DFT results

[LDA on r2SCAN+rVV10 geometries] free-standing TiO₂(110) thin film (rutile, P42/mnm, 6 cation layers), 2×1 in-plane supercell, unpassivated (remark: not checked against measurements; these methods wrongly put other TiO2 phases below rutile): relative energy E_rel (bulk P42/mnm rutile = 0) = 160.4 meV per cation